[HSE] intermetallic Rh8CoNi (space group P2/m, monoclinic) (remark: doubtful): V/N = 13.3 Å³/atom
[r²SCAN+D3(BJ)] BI3 (boron triiodide) (space group P63/m, hexagonal), under 2 GPa: calculated lowest direct bandgap = 2.755 eV
[GGA-PBEsol] BeZn5S4Se2 (space group P3m1): bulk modulus B0 = 76 GPa
[SevenNet-0 (machine-learned potential)] LaAgAs (space group P-6m2): softest optical mode frequency at q = 0 (negative if unstable) = -29.10 1/cm